DFT results

Formula, Symmetry, Case, Theory, Remark, Result
CsCl-type RuAl Σ3 (111)[1-10] symmetric tilt boundary with Co replacing Ru, -, 1.62 solute atoms per nm², r2SCAN + Landauer transport, this method missed its lab check on pure metals' clean boundaries; the functionals differ widely on the added resistance; what a magnetic solute adds depends strongly on the functional; the functionals differ on the solute's moment; may not be converged, spin-up specific resistance 3.04 fΩ m²; specific resistance of the spin-down channel 3.43 fΩ m²
bcc Mo Σ19 (116)[1-10] symmetric tilt grain boundary containing Ru, -, one solute atom per 0.61 nm², RPBE, only its sign in r2SCAN was checked against measurements, "solute-induced change in the work of separation per solute atom in the Rice-Wang model, solute staying where cleavage leaves it (negative = embrittling) 0.04 eV"
"InGaZnO4 (amorphous, quench rate = 3 K/ps)", -, "Ga atom (bonded to 4 O; 3.03 Å from the defect) at interstitial H (charge +1; as a hydroxyl; nearest metals Ga at 2.3 Å, Ga at 2.4 Å, In at 2.6 Å, Ga at 3.0 Å and Ga at 3.0 Å)", r2SCAN meta-GGA, such values missed their lab check; a learned potential made the glass, NQCC C_Q for Ga-71 -11.9 MHz; quadrupolar asymmetry 0.58
a-Al2O3 with an OH site density of 7.2 sites/nm², -, "MoO2Cl2 adsorbed on a full inhibitor layer of (diethylamino)trimethylsilane (bound by SiMe3(NEt2) + H* → SiC3H9* + C4H11N; 2.7 per nm²), less one molecule per cell,, 1.11 nm² cell", transition-state theory on rev-vdW-DF2//r2SCAN+rVV10, not checked against measurements; one patch of a glass that a learned potential made; the slab has a lower form; with estimated vibrations, activation energy for molecular desorption from the Arrhenius equation at 400 °C 0.95 eV; log10 of the molecular desorption rate constant in s⁻¹ at 250 °C 8.7; log10 of the molecular desorption rate constant in s⁻¹ at 400 °C 10.7; log10 of the molecular desorption rate constant in s⁻¹ at 550 °C 12.0
β-Si3N4(0001) with NH2 and NH coverages of 6.0 and 6.0 nm⁻², -, "etch step (*N)2(*NH)SiF + HF(g) → (*N)2SiF2···*NH2 (HF adding across the Si-N back bond (to *NH); biaxially strained by +4%), 1.62 nm² cell", HSE06-D3(BJ)//r2SCAN+rVV10, -, "theoretical energy gap Eg of the thin slab with its surface states prior to the reaction 4.41 eV; vacuum-referenced highest occupied eigenvalue of the slab prior to the step -5.15 eV; lowest unoccupied level of the slab relative to the vacuum level before reaction -0.74 eV; theoretical energy gap Eg of the thin slab with its surface states at the transition state 4.65 eV; theoretical E_gap (thin slab, incl. surface states, products adsorbed) 4.53 eV"
bare Ru(0001) facet, -, "reaction WF6 → WF5* + F* (dissociative adsorption), 1.01 nm² cell", RPBE//r2SCAN+rVV10, not checked against measurements, "adsorption energy prior to reaction, negative for binding 0.94 eV; reaction energy ΔE, separated reactants → product 0.89 eV; best-site reaction energy, separated reactants to product (best of the sites found) 0.73 eV"
"Hf0.5Zr0.5O2:(Al,Ta) in the polar Pca2₁ phase, on 6.25% and 6.25% of cation sites respectively", -, "stress-free, one quasi-random Hf14Zr14Al2Ta2O64 cell", DFT-LDA, not checked against measurements, lattice parameter a 5.193 Å; cell parameter b 4.958 Å; lattice constant c 4.990 Å
HfO2, "Pca21, orthorhombic", "C-for-O substitution (C_O), in its lowest form at each charge", r2SCAN meta-GGA, the supercell may bias an open shell's anisotropy; not checked against measurements, "sensitivity of the defect formation energy to biaxial tensile strain in the (001) plane, charge state -1, electron chemical potential at the VBM -160 meV/%; rate of change of formation energy with axial tensile strain, stress applied along [100] only, charge -1, electron chemical potential at the valence band maximum -40 meV/%"